| Formula | Symmetry | Case | Functional | Remark | Result |
|---|---|---|---|---|---|
| Cu2CdGeTe4 | I-42m | -1.6% uniaxial strain along [001] | DFT-r2SCAN | - | elastic strain energy 0.851 meV per atom; uniaxial stress (+ tensile, − compressive) -0.585 GPa |
| Ba4Hf3O10 | I4/mmm | applied [100]–[001] shear of +1.5% | DFT-r2SCAN | - | elastic strain energy 0.696 meV per atom; shear component of the stress tensor 0.960 GPa |
| litharge (PbO) | - | -1.5% strain applied along the [001] axis | rev-vdW-DF2 | doubtful: the pseudopotential, basis or grid may have caused an error | elastic strain energy 0.459 meV per atom; uniaxial stress (+ tensile, − compressive) -0.248 GPa |
| perovskite BiInO3 | Pna2_1 | +0.5% (010) biaxial strain | DFT-PBEsol | - | elastic strain energy 0.359 meV per atom; average in-plane stress (tensile positive) 0.812 GPa |
| Sr2Bi2O7 | Imma | -1.6% uniaxial strain along [001] | CHGNet 0.3.0 (machine-learned potential) | - | elastic strain energy 1.550 meV per atom; uniaxial stress (+ tensile, − compressive) -1.938 GPa |
| Sn3Ge8Si | P3m1 | applied [11-20]–[0001] shear of +6.75% | GFN1-xTB (tight binding) | - | elastic strain energy 7.593 meV per atom; shear component of the stress tensor 1.366 GPa |
| Mg4TeSe3 | Pm-3m | +2% biaxial strain in the (111) plane, other dimensions held | mBEEF | - | elastic strain energy 7.791 meV per atom; average in-plane stress (tensile positive) 2.837 GPa |
| beta-TeO3 | - | -0.8% (10-10) biaxial strain | DFT-PBEsol | - | elastic strain energy 1.258 meV per atom; average in-plane stress (tensile positive) -2.172 GPa |
| 3C-SiC | F-43m | -0.5% biaxial strain in the (111) plane | MACE-MPA-0 (machine-learned potential) | - | elastic strain energy 0.944 meV per atom; average in-plane stress (tensile positive) -2.883 GPa |
| MgTl2SiSe4 | I-42m | under biaxial strain of +2% in the (001) plane, other dimensions fixed | DFT-r2SCAN | - | elastic strain energy 4.078 meV per atom; average in-plane stress (tensile positive) 1.143 GPa |
| laitakarite (Bi4Se3) | R-3m | -4.5% uniaxial strain along [1-100] | rVV10 | - | elastic strain energy 7.998 meV per atom; uniaxial stress (+ tensile, − compressive) -1.863 GPa |
| CaHOF | R3m | +1.6% (0001) biaxial strain | SevenNet-l3i5 (machine-learned potential) | - | elastic strain energy 2.585 meV per atom; average in-plane stress (tensile positive) 1.824 GPa |
| β-GaN | - | -1.6% (001) biaxial strain | GFN1-xTB (tight binding) | - | elastic strain energy 3.142 meV per atom; average in-plane stress (tensile positive) -2.462 GPa |
| Na4RaP2 | R-3m | -1% strain applied along the [1-100] axis | r2SCAN+D3(BJ)+SOC | - | elastic strain energy 0.518 meV per atom; uniaxial stress (+ tensile, − compressive) -0.659 GPa |
| In2Te5 | C2/m | ε = +2.25% along [010], all other strain components zero | DFT (LDA) | - | elastic strain energy 3.315 meV per atom; uniaxial stress (+ tensile, − compressive) 1.439 GPa |
| ordered Mg0.125Cd0.875S0.125Se0.875 | P3m1 | -1% (0001) biaxial strain | r2SCAN+SOC | - | elastic strain energy 1.485 meV per atom; average in-plane stress (tensile positive) -0.853 GPa |
| rhombohedral KNbO3 | R3m | +1% biaxial strain in the (10-10) plane | vdW-DF | - | elastic strain energy 0.946 meV per atom; average in-plane stress (tensile positive) 0.726 GPa |
| Cu3TaS2Te2 | Cmm2 | ε = +3% along [010], all other strain components zero | DFT-PBEsol | - | elastic strain energy 4.376 meV per atom; uniaxial stress (+ tensile, − compressive) 2.033 GPa |
| cubic perovskite CsHgF3 | Pm-3m | -1.2% biaxial strain in the (111) plane | DFT-r2SCAN | - | elastic strain energy 1.396 meV per atom; average in-plane stress (tensile positive) -0.791 GPa |
| orthorhombic LaInO3 | - | -1.5% strain applied along the [100] axis | DFT-r2SCAN | - | elastic strain energy 1.573 meV per atom; uniaxial stress (+ tensile, − compressive) -2.368 GPa |
| wurtzite GaAs | P6_3mc | applied [0001]–[11-20] shear of +6.75% | GFN1-xTB (tight binding) | - | elastic strain energy 8.075 meV per atom; shear component of the stress tensor 1.623 GPa |
| rocksalt TiN | Fm-3m | under biaxial strain of +2.4% in the (111) plane, other dimensions fixed | MACE-MPA-0 (machine-learned potential) | - | elastic strain energy 18.87 meV per atom; average in-plane stress (tensile positive) 12.73 GPa |
| Sr2CAs2ClBr | Cm | -1.5% uniaxial strain along [010], other dimensions held | SevenNet-0+D3(BJ) (machine-learned potential) | doubtful: it relaxed to a cell whose proportions differ from the given one's by over 8% | elastic strain energy 0.382 meV per atom; uniaxial stress (+ tensile, − compressive) -0.304 GPa |
| wurtzite ZnS | P63mc | +2.25% shear strain between [1-100] and [0001] | DFT-r2SCAN | - | elastic strain energy 0.915 meV per atom; shear component of the stress tensor 0.665 GPa |
| In | I4/mmm | +2% strain applied along the [001] axis | DFT-PBEsol | doubtful: the k-mesh, or the interpolation on it, may be too coarse | elastic strain energy 0.462 meV per atom; uniaxial stress (+ tensile, − compressive) 0.243 GPa |
| ordered In0.75Al0.25P0.75As0.25 | Amm2 | -2.4% (010) biaxial strain | r2SCAN+D3(BJ)-ATM | - | elastic strain energy 12.79 meV per atom; average in-plane stress (tensile positive) -3.488 GPa |
| AgAuS | P2_1/m | -2% (100) biaxial strain | r2SCAN+rVV10 | - | elastic strain energy 4.284 meV per atom; average in-plane stress (tensile positive) -1.581 GPa |
| Ba3SrNb2O9 | P-3m1 | -1.2% (0001) biaxial strain | DFT (LDA) | - | elastic strain energy 2.700 meV per atom; average in-plane stress (tensile positive) -2.401 GPa |
| CaGe | Cmcm | -1.5% (001) biaxial strain | MACE-MPA-0 (machine-learned potential) | - | elastic strain energy 3.937 meV per atom; average in-plane stress (tensile positive) -1.754 GPa |
| SrCa2As2 | P-3m1 | +2.4% biaxial strain in the (0001) plane, other dimensions held | PET-OMat-S (machine-learned potential) | - | elastic strain energy 10.30 meV per atom; average in-plane stress (tensile positive) 2.105 GPa |
| ordered Sc0.25Ga0.25Al0.5N | Cm | ε = -3% along [001], all other strain components zero | SevenNet-l3i5+D3(BJ) (machine-learned potential) | - | elastic strain energy 9.599 meV per atom; uniaxial stress (+ tensile, − compressive) -8.922 GPa |
| Cu2CdSnSeTe3 | Cm | -3% strain applied along the [010] axis | HISS | - | elastic strain energy 5.347 meV per atom; uniaxial stress (+ tensile, − compressive) -1.993 GPa |